Computed values

According to r²SCAN, B1 gadolinium monoarsenide has a local spin moment on Gd of 7.04 Bohr magnetons.